Computed values

Within DFT (r2SCAN), orthorhombic zinc silicon nitride is found to have a shear modulus of 127 GPa and a Young's modulus of 318 GPa. Within r2SCAN+rVV10, monoclinic BaPPd [P21/c] is found to have a shear modulus of 28 GPa and a Young's modulus of 74 GPa.